DFT results

crystal; space group; functional; atomic volume [Å³ per atom]
Ca2IrN2; I4/mmm; DFT (r2SCAN); 16.1
Li3TeS3Br; R3m; DFT (r2SCAN); 23.8